DFT results

Co6Ge2C (P4/mmm) by r²SCAN => average Bader volume of Co 10.4 Å3, average Bader volume of Ge 13.9 Å3, average Bader volume of C 7.3 Å3
Ta3PtN (Cmcm) by r²SCAN => average Bader volume of Ta 13.9 Å3, average Bader volume of Pt 21.9 Å3, average Bader volume of N 9.9 Å3